Simulation summary

## ordered CaHf0.75Zr0.25Te3 [P-1]
PBEsol results
enthalpy of mixing ΔH_mix from the Pnma end members CaHfTe3 and CaZrTe3: -0.100 meV atom⁻¹